Simulation summary

regular Si-O bond near the interface of SiO₂ on 4H-SiC(112̄0), 0.2 Å into the 4H-SiC from interface 1, total charge 0, reaction: Si-O + H2 → Si-H + H-O by HSE (remark: one path at one site in one model; not checked against measurements) → E_IS relative to neutral site + H₂(g) 0.10 eV, transition-state energy relative to the isolated neutral site and gas-phase H₂ 3.22 eV, ΔE_FS vs. neutral site + H₂(g) 1.79 eV